* monoclinic Ta5Os in C2/m: r2SCAN meta-GGA magnetic moment per atom 0.00 μ_B/atom
* cubic Ba8Y3BiSb4O24 in Pm-3m: r2SCAN+rVV10 magnetic moment per atom 0.00 μ_B/atom
* cubic CoS2 (cobalt disulphide) in Pa-3: r2SCAN meta-GGA magnetic moment per atom 0.33 μ_B/atom [lab value: saturation moment per atom 0.27 μB (pyrite)]
* Sc3Ru2Zn in P4/mmm: revTPSS magnetic moment per atom 0.00 μ_B/atom